First-principles data

formula & space group & case & method & remark & ²⁹Si A-tensor principal component of least magnitude [MHz] & middle principal silicon-29 HFC value by magnitude [MHz] & largest-magnitude principal value of the ²⁹Si hyperfine tensor [MHz] \\
\hline
4H-SiC & - & substitutional vanadium on the silicon site complexed with fluorine in an interstitial position, 4H polytype, charge -1, spin 1/2, on the hexagonal site of Si, about Cs symmetry, nucleus: Si with 4 C at 1.85 to 1.90 Å, 3.1 Å from the atom with the most spin, mean of 2 alike & HSE06 hybrid DFT & a mean over unlike nuclei or directions; the isotropic part lacks core polarization & -22.8 & -23.3 & -27.8 \\
diamond cubic Si & Fd-3m, no. 227 & substitutional gold complexed with iron in an interstitial position (Au_Si–Fe_i), charge 0, spin 3/2, about Cs symmetry, nucleus: Si with 3 Si at 2.33 to 2.34 Å, 1 Au at 2.42 Å and 1 Fe at 2.91 Å, 2.91 Å from the atom with the most spin & HSE06 hybrid DFT & the isotropic part lacks core polarization & -16.3 & -17.8 & -20.6 \\